[PBE0-D3(BJ)//ωB97X-D3(BJ)] gas-phase protolysis Pt(MeCp)(CH3)3 + HCOOH → Pt(HCOO)(MeCp)(CH3)2 + CH4 (remark: the same calculation in ωB97M-V missed its lab check on transition metals' reaction enthalpies): heat of reaction ΔH at 298 K = -25.9 kJ mol⁻¹